{"compound": "PdCu4 intermetallic", "space_group": "P4_2/m, no. 84", "system": "(122) surface", "method": "the study of adsorption in HSE06 (starting from r2SCAN's structures)", "ΔE_H* (HSE06) [eV]": -0.41, "CO adsorption energy (HSE06) [eV]": -1.227, "atomic hydrogen adsorption energy minus CO adsorption energy with the HSE06 hybrid functional [eV]": 0.82}